DFT-r2SCAN run on Sr2CuNiCoFeN4 (P1) finished: mean atomic volume = 13.9 Å³/atom
DFT-r2SCAN run on Sc2Hf2Fe5Co3(0001) (P-6m2) finished: surface energy = 2.27 J m-2